Computed values

- monoclinic Ca2SiF8 (No. 12), on the lattice of Sr2SiF8: r2SCAN static dielectric constant 10.7
- Cs3CdH5 (I4/mcm): r2SCAN static dielectric constant 8.4
- rhombohedral CsK2BiF6 (No. 146), at 6 GPa: r2SCAN static dielectric constant 5.6
- rhombohedral ordered Ga0.2Al0.8N (No. 160): PBEsol static dielectric constant 8.9
- orthorhombic Ba3Sn2O7 (No. 65): r2SCAN static dielectric constant 21.2
- monoclinic InAl2P2As (No. 8): PBEsol static dielectric constant 12.0
- monoclinic Ag2PbO2 (No. 15), -1.2% biaxial strain in the (010) plane: r2SCAN static dielectric constant 11.8
- rhombohedral ordered ZnIn0.5Ga1.5O4 (No. 166): r2SCAN+D3(BJ)-ATM static dielectric constant 10.9